Simulation summary

Crystal; Space group; System; Method; Remark; Result
CaAl2O(BO3)2; R-3c; Si on B's site; HSE; -; "ε(+/0) − E_v 3.24 eV; E_c − ε(+/0) 3.34 eV; ε(0/−) − E_v 4.79 eV; E_c − ε(0/−) 1.80 eV"
MgSO4; Cmcm, no. 63; Mg self-interstitial, in the growth that favours it most; r2SCAN with HSE06 band edges; further charges may be stable; "formation energy at the VBM for charge state +2 -4.62 eV; formation energy at the VBM for charge state +1 0.46 eV; formation energy at the VBM for charge state 0 4.84 eV"
EuMgPb; Pnma, no. 62; (101) surface, outermost layer Pb, subsurface Eu; r²SCAN; -; magnetic moment within the atomic spheres of the uppermost Eu atoms 6.95 Bohr magnetons
LiCa7Ge3H3; Pnma, no. 62; Ca antisite on the Li site; r2SCAN with HSE06 band edges; -; "ε(+/0) − E_v 1.23 eV; E_c − ε(+/0) 0.01 eV"
Ra2In2O5; Ima2, no. 46; O-site Cl, site 8c at 0.14 0.05 0.48; r2SCAN with HSE06 band edges; -; "ε(+/0) − E_v 1.87 eV; E_c − ε(+/0) 0.01 eV"
monoclinic ZrO2; P21/c; F on O's site next to a vacancy of Zr; r²SCAN; F_O–v_Zr can rearrange into a lower defect; "E_rel (lowest found at r = 3.61 Å, q = -3, zero at the nearest pair) 0.84 eV; E_rel (lowest found at r = 3.75 Å, q = -3, zero at the nearest pair) 0.94 eV; E_rel (lowest found at r = 3.96 Å, q = -3, zero at the nearest pair) 0.91 eV; E_rel (lowest found at r = 4.31 Å, q = -3, zero at the nearest pair) 0.89 eV; E_rel (lowest found at r = 4.57 Å, q = -3, zero at the nearest pair) 0.91 eV; E_rel (lowest found at r = 4.81 Å, q = -3, zero at the nearest pair) 0.88 eV"
zinc-blende ZnS; F-43m; Cl on S's site next to a vacancy of S; r²SCAN; the host may rearrange around Cl_S–v_S(0); ε(+/0) − E_v 1.99 eV
Sr3GeO5; P4/ncc, no. 130; Ge-site As; r2SCAN with HSE06 band edges; -; "ZPL for capture of a valence-band hole (initial charge state -1) 2.82 eV; Franck–Condon relaxation energy on hole trapping by the -1 charge state 1.28 eV; average phonon energy for hole capture in charge state -1 49 meV; lower-bound estimate of the Huang–Rhys parameter S for hole trapping in charge state -1 26.0; crossing-point barrier for nonradiative multiphonon hole capture by the center in charge state -1 0.46 eV; PL peak position for radiative hole capture by the -1 charge state 1.54 eV"
Yb2MgS4; Fd-3m; (110) surface, ending in half a plane of YbS2 over YbMgS2, from the bulk band edges; r²SCAN; -; E_vac − E_CBM 5.2 eV
4H-SiC; -; defect pair of C-site F and C-site N; HSE; -; "ε(2+/0) − E_v 2.21 eV; E_c − ε(2+/0) 0.93 eV; ε(0/−) − E_v 3.01 eV; E_c − ε(0/−) 0.13 eV"
Sc2HfAl; P4/mmm, no. 123; -; r²SCAN; -; "shortest Hf–Al bond length 3.08 Å; shortest Sc–Sc bond length 3.08 Å"
kroehnkite Na2Cu(SO4)2·2H2O; -; (010) surface, outermost layer H, subsurface O, from the bulk band edges; HSE; -; E_vac − E_CBM 3.7 eV
V12O29; C2/m, no. 12; (100) surface, outermost layer a half-occupied layer of O, subsurface O and O; r²SCAN; -; surface energy per unit area 0.3 J/m^2
chalcopyrite In0.5Ga0.5Sb; -; (001) surface, outermost layer a half-occupied layer of Sb, subsurface InGa; r2SCAN+rVV10; -; mean of the two principal surface stresses (tension positive) 0.7 N/m
B2 YRh; -; (100) surface, outermost layer a half-occupied layer of Rh, subsurface Y; r²SCAN; -; mean of the two principal surface stresses (tension positive) -1.0 N/m
CuAu2F8; P21/c; (011) surface, ending in F over F, Au and F, from the bulk band edges; HSE; -; valence band maximum below the vacuum level 10.2 eV
α-quartz SiO2; -; defect pair of Si-site Hf and an interstitial F atom; PBE0; "Hf_Si–F_i can rearrange into a lower defect; F_i can rearrange into a lower defect"; binding energy E_b (Hf(Si)^× + F(i)′ -> (Hf(Si)-F(i))′, energy cost of separating the pair) 0.97 eV
TaIr; Pmma, no. 51; (001) surface, outermost layer Ir, subsurface 2 Ta; r²SCAN; -; mean of the two principal surface stresses (tension positive) 2.0 N/m
Cu2CdGeSe2S2; C2, no. 5; S-site F; r2SCAN with HSE06 band edges; -; "ε(+/−) − E_v 0.84 eV; E_c − ε(+/−) 0.36 eV"
Sr2Ru7O18; P-1, no. 2; neutral vacancy on the Sr sublattice, Sr-rich; r²SCAN; -; "defect formation energy without geometry optimisation 8.80 eV; change in total magnetic moment 0.2 Bohr magnetons"
HgIn4P4S; R3m; Hg vacancy; r2SCAN+rVV10 with HSE06 band edges; -; "no. of unpaired e⁻ (charge +2) 0.00; no. of unpaired e⁻ (charge -1) 1; no. of unpaired e⁻ (charge -2) 0.00"
β-Ga2O3; -; defect pair of Ga-site Al and O-site C; HSE; "Al_Ga–C_O(+4) has rearranged away from the named sites; shallow levels aren't counted"; upper limit of the stable charge-state range 4 e
B2 YIr; -; (110) surface, outermost layer YIr, subsurface YIr; r²SCAN; -; vacuum work function 3.7 eV
SrMgIn3; I-4m2, no. 119; (112) surface, outermost layer In, subsurface SrMgIn; r²SCAN; -; surface energy per unit area 0.7 J/m^2